Calculated properties

We ran DFT (r2SCAN) on the (001) surface of YWN3 [P21/m] (ending in N over W) and found that its shift of the outer N atoms toward the vacuum, relative to the slab midplane is 0.02 Å. When Bi2TiO5(101) surface [Pnma, orthorhombic] (terminated by half a layer of O, with O, Ti, half a layer of O and Bi beneath) is calculated with DFT (r2SCAN), the calculated surface band gap is 2.91 eV. When Rb3V2Br9(10-11) surface [P6_3/mmc, hexagonal] (Br-terminated, with Rb beneath) is calculated with r2SCAN+U+rVV10, the shift of the outer Br atoms toward the vacuum, relative to the slab midplane is -0.03 Å. When Ga4Al5(110) surface [Cmmm, orthorhombic] (Ga-terminated, with Al beneath and, on the other side, GaAl2-terminated, with GaAl2 beneath) is calculated with DFT (r2SCAN), the average surface energy is 0.62 J/m^2 and the tensile surface stress averaged over both faces and all in-plane directions is 1.2 N/m. When a random alloy of Zn0.875Mg0.125TiO3 [R-3] is calculated with hybrid DFT (HSE06), the band gap from the valence band maximum to the conduction band edge near k = (0.13, 0.11, 0.35) is 5.03 eV. When a Li vacancy defect (Vac_Li) in β-Li3TaO4 (8f site at (0.19, 0.12, 0.89), most favorable growth conditions for the defect) is calculated with r2SCAN with HSE06 band edges, the defect formation energy at mid-gap is 0.24 eV. When HfTi5N5 [C2/m, monoclinic] is calculated with DFT (r2SCAN), the volume is 11 Å³/atom. When MoTeS [P63mc] is calculated with r2SCAN+rVV10, the formation energy per atom is -0.6 eV per atom. When Sc2MgPd4Al(100) surface [P4/mmm, tetragonal] (ScMgPd2-terminated, with ScPd2Al beneath) is calculated with DFT (r2SCAN), the work function Φ is 3.9 eV. When an O vacancy defect (Vac_O) in BiAuO3 [Pnma, orthorhombic] (crystallographic site 8d, x/a = 0.12, y/b = 0.55, z/c = 0.69) is calculated with r2SCAN+rVV10 with HSE06 band edges (remark: further charges may be stable), the emission linewidth at 300 K for electron capture by the +1 charge state is 0.44 eV. When an interstitial Li atom adjacent to a C atom occupying an O lattice site (Li_i–C_O) in monoclinic Ga2O3 is calculated with hybrid DFT (HSE06) (remark: C_O–Li_i(+5) may not be converged; the host may rearrange around C_O–Li_i(+5)), the E_b for (C_O–Li_i)^{5+} formed from C_O^{4+} + Li_i^{+} (positive = bound) is -1.59 eV. When a vanadium atom occupying a Mg lattice site in Mg2In2Se5 [P-3m1, trigonal] is calculated with r2SCAN+rVV10 with HSE06 band edges, the zero-phonon line (ZPL) for hole capture at q = 0 is 1.02 eV, the relaxation energy for hole capture in charge state 0 is 0.31 eV, the mean phonon energy E_ph for capture of a hole by the 0 charge state is 26 meV, the lower bound to the Huang-Rhys S factor for hole capture at a centre in charge state 0 is 11.9, the crossing-point barrier for nonradiative multiphonon hole capture by the center in charge state 0 is 0.41 eV and the luminescence band maximum for radiative capture of a hole by the defect with charge 0 is 0.71 eV. When a random solid solution of SrMoxRu1−xO3 (x = 0.5) [Pm-3m, cubic] is calculated with hybrid DFT (HSE06), the calculated E_g is 0.7 eV. We ran r2SCAN+rVV10 with HSE06 band edges on a vanadium atom occupying a Zr lattice site in ZrNBr [R-3m, rhombohedral] and found that its (+/0) charge transition level above the VBM is 1.57 eV, its (+/0) charge transition level below the CBM is 0.80 eV, its (0/−) charge transition level above the VBM is 1.60 eV and its (0/−) charge transition level below the CBM is 0.76 eV. We ran hybrid DFT (HSE06) on a Te atom occupying an As lattice site adjacent to a Be atom occupying a Ga lattice site (Te_As–Be_Ga) in zinc-blende GaAs and found that its magnetic moment (q = 0) is 0 μB. When a vacancy of B next to a vacancy of N in h-BN [P63/mmc] is calculated with hybrid DFT (HSE06) (remark: the host may rearrange around v_B–v_N(+2); v_B can rearrange into a lower defect), the E_b for (Vac_B–Vac_N)^{2+} formed from Vac_B^{0} + Vac_N^{+} + h⁺ (positive = bound) is 3.79 eV. When a W atom occupying a Ta lattice site (W_Ta) in thoreaulite (SnTa2O6) is calculated with hybrid DFT (HSE06), the (+/0) charge transition level above the VBM is 1.79 eV, the (+/0) charge transition level below the CBM is 1.24 eV, the (0/−) charge transition level above the VBM is 2.17 eV and the (0/−) charge transition level below the CBM is 0.86 eV. When EuRhGe3(100) surface [I4mm, tetragonal] (EuRhGe3-terminated, with EuRhGe3 beneath) is calculated with DFT (r2SCAN), the direction-averaged surface stress (tensile positive) is 1.7 N/m. We ran r2SCAN with HSE06 band edges on Cl on the O site (Cl_O) in UO2Cl2 [Pnma, orthorhombic] (Wyckoff position 4c at (0.3, 0.25, 0.94)) and found that its emission linewidth at 300 K for electron capture by the +1 charge state is 0.48 eV. When PrVO3(111) surface [P2_1/c, monoclinic] (terminated by 4 O, with O beneath, from the bulk band edges) is calculated with r2SCAN+U (remark: 4f levels left out), the ionization energy is 4.3 eV. We ran r2SCAN+rVV10 with HSE06 band edges on Pb on the Te site (Pb_Te) in B1 PbTe and found that its (−/2−) charge transition level above the VBM is 0.49 eV and its (−/2−) charge transition level below the CBM is 0.66 eV. We ran r2SCAN+rVV10 on SiP [P-3m1, trigonal] and found that its formation energy per atom is -0.2 eV per atom. Experimentally, SiP (Cmc21) has a formation enthalpy of -61.9 kJ/mol, or -0.321 eV/atom (298 K). We ran r2SCAN+rVV10 with HSE06 band edges on a Li atom occupying a Hg lattice site (Li_Hg) in BaHgSe2 [Pmc2_1, orthorhombic] (2b position, fractional coordinates 0.5, 0.14, 0.51) and found that its ZPL (e⁻ capture at q = 0) is 1.11 eV, its relaxation energy for electron capture in charge state 0 is 0.40 eV, its ⟨ħω⟩ (e⁻ capture, initial q = 0) is 17 meV, its lower bound on the electron–phonon coupling strength (Huang–Rhys S) for electron capture at defect charge 0 is 23.0, its classical energy barrier to non-radiative electron capture by the defect in charge state 0 is 0.32 eV and its luminescence band maximum for radiative capture of an electron by the defect with charge 0 is 0.71 eV. When a W atom occupying a Hf lattice site adjacent to a Mg atom occupying a Hf lattice site (W_Hf–Mg_Hf) in monoclinic HfO2 [P2_1/c, monoclinic] is calculated with hybrid DFT (HSE06), the E_b for E_F at midgap (positive = bound) is 1.14 eV and the E_b for neutral pair from neutral constituents (positive = bound) is 4.81 eV.